First-principles data

formula  space group  functional  remark  heat of formation [eV atom⁻¹]
cubic TaRu2  Fd-3m, no. 227  PBE  doubtful: it includes the strain energy of another functional's geometry  0.0
rhombohedral Hf2Si3C5  R3m, no. 160  r²SCAN+rVV10  doubtful: it includes the strain energy of another functional's geometry  0.4
cubic ordered Zn0.5Cd0.5Rh2O4  F-43m, no. 216  PBEsol  -  -0.9
monoclinic TaNb5N6  C2/m, no. 12  PBE  -  -1.1